According to r2SCAN meta-GGA, ZnRhBa [P-6m2] has an avg. Bader charge (Ba) of 1.21 e, an avg. Bader charge (Rh) of -1.08 e and an avg. Bader charge (Zn) of -0.13 e.